Computed values

monoclinic ZrO2 (P21/c)
functional: diffusion Monte Carlo on cohesion (with LDA's fixed nodes, against r2SCAN+rVV10)
cohesive energy correction ΔE_coh from diffusion quantum Monte Carlo: 0.00 eV per atom